Q: What does r2SCAN+rVV10 give for a nanosheet of ordered Hf$_{0.75}$Zr$_{0.25}$S$_{0.5}$SeTe$_{0.5}$?
A: The electron affinity is 4.90 eV.

Task: estimate the HSE06 result for Sb substituting for Si in Mg2SnSiO6 (space group R3) (1 in 4).
Answer: calculated widest gap near the Fermi level 3.292 eV, calculated gap between filled and empty levels 0.846 eV, net spin moment of the cell 0.988 μB and largest spin moment on one atom 0.262 μB

Task: estimate the r2SCAN+D3(BJ)-ATM result for indium substituting for platinum (InPt) (next to 6 Se) in Pt$_{3}$S$_{2}$Se$_{4}$ (space group No. 164) (1 out of 12) (remark: doubtful: it includes the strain energy of another functional's geometry).
Answer: substitution energy -0.09 eV

Q: What does Stillinger-Weber (force field) give for HgZnSeTe (space group P3m1)?
A: The volume is 27.7 Å³/atom.

Q: What does r2SCAN give for WMoIrCu5 (space group Amm2)?
A: The density is 12.53 g/cm³, the mean distance to the nearest neighbour is 2.542 Å, the lattice constant a is 4.269 Å, the lattice constant b is 5.325 Å, the lattice constant c is 9.212 Å and the mean distance from Cu to its 12 nearest neighbours is 2.644 Å.

Task: estimate the PBEsol result for a neutral vacant hafnium site (VHf) (site 1 of 2) in PbNi$_{4}$Hf$_{4}$Si$_{3}$ (space group No. 215) (24-atom supercell).
Answer: mean outward shift of the defect site's first shell of neighbours -0.165 Å and largest shift of a host atom 0.165 Å

Task: estimate the PBEsol result for the (110) facet of Fe$_{3}$Co (space group No. 123) (t$_{film}$ = 5.9 Å).
Answer: density of states within about 0.2 eV of the Fermi level 0.862 states/eV per atom, spin polarisation near the Fermi level -48.37 % and largest spin moment on one atom 2.678 μB

Task: estimate the PBEsol result for the (110) surface of zinc-blende GaP (space group F-43m) (15.6 Å film).
Answer: electron affinity 4.29 eV
In the lab, it shows an electron affinity of 3.45 eV (single crystal, (110) face, cleaved surface, approximate preliminary value, photoemission).

Q: What does PBE give for Ba3Pb2Ge7 (space group C2/m)?
A: The formation energy is -0.25 eV/atom.

Q: What does PBEsol give for ordered Al$_{0.625}$In$_{0.375}$P$_{0.5}$As$_{0.25}$Sb$_{0.25}$ (space group No. 8)?
A: The mean distance from In to its 4 nearest neighbours is 2.610 Å and the mean distance from Al to its 4 nearest neighbours is 2.487 Å.

Q: What does PBEsol give for lithium substituting for zinc (LiZn) in beta-brass (ZnCu) (1 out of 16)?
A: The substitution energy is 0.01 eV.

Task: estimate the SevenNet-0 (machine-learned potential) result for ordered YScHf$_{0.5}$Zr$_{0.5}$O$_{5}$ (space group No. 8).
Answer: transverse speed of sound in a polycrystal 3.253 km/s and elastic Debye temperature 442.3 K